{"formula": "IGZO (InGaZnO₄)", "sg": "P2/m", "case": "N(O)-v(In), Ga and Zn ordered in rows, charge -1, spin 1/2, on the In site with 6 O at a mean 2.19 Å and the O site with 1 Ga and 3 In at a mean 2.15 Å, about C1 symmetry, nucleus: Zn with 4 O at 1.93 to 2.10 Å, 2.92 Å from the atom with the most spin", "xc": "HSE06", "remark": "this charge is never the stable one; the isotropic part lacks core polarization", "principal ⁶⁷Zn hyperfine value (smallest in size) [MHz]": -1.03, "principal ⁶⁷Zn hyperfine value (middle in size) [MHz]": -1.82, "principal ⁶⁷Zn hyperfine value (largest in size) [MHz]": -2.20}
{"formula": "wurtzite zinc oxide", "sg": "P6₃mc", "case": "N(O)-S(O), charge 0, spin 1/2, about Cs symmetry, nucleus: Zn with 3 O at 1.96 Å and 1 S at 2.29 Å, 5.22 Å from the atom with the most spin", "xc": "HSE06", "remark": "the isotropic part lacks core polarization", "principal ⁶⁷Zn hyperfine value (smallest in size) [MHz]": 2.30, "principal ⁶⁷Zn hyperfine value (middle in size) [MHz]": 2.48, "principal ⁶⁷Zn hyperfine value (largest in size) [MHz]": 6.57}